Within DD-PBE0, hydrogen interstitial defect in a-In-Sn-O, In/Sn = 5/1 (155-atom supercell, sample 4, EF at the CBM, referenced to ½H2) (remark: a learned potential made the glass; the activation energy is too high, to judge by measurements on In-Ga-Zn oxides) is found to have a lowest formation energy plus long-range migration barrier (charge +1) of -0.10 eV.